Relaxed structures from a DFT study of the aqueous cleavage of the Si-N bond of Si(NH2)3-NHSiF3 (a cluster model of silicon nitride) by HF; 3 further explicit waters

They can include metastable forms and fragments. Learned potentials proposed many of the starting structures.

An intermediate (4 F, 14 H, 4 N, 3 O and 2 Si atoms, singlet), relaxed in B3LYP-D4 in a continuum of water:
27
pbc="F F F"
N 1.536 0.239 -0.639
Si -0.243 -0.588 -0.677
N -2.047 -1.418 -0.828
N 0.415 -1.966 -1.447
N -0.326 -0.627 1.083
Si -0.066 -1.913 2.084
F -0.881 -3.218 1.646
F 1.44 -2.443 2.198
F -0.487 -1.596 3.591
F 1.551 2.707 0.615
O 0.244 3.187 -1.527
O -0.929 0.744 -1.372
O -0.238 2 2.316
H 1.897 0.442 -1.577
H 2.222 -0.377 -0.193
H -2.736 -0.846 -0.331
H -2.368 -1.483 -1.799
H 1.389 -2.048 -1.722
H 0.449 2.337 1.668
H -0.436 1.597 -1.478
H -2.109 -2.36 -0.43
H 0.877 3.316 -2.248
H -0.139 -2.74 -1.801
H -0.344 0.302 1.547
H 0.8 3.097 -0.695
H 1.565 1.141 -0.113
H -1.037 2.514 2.13
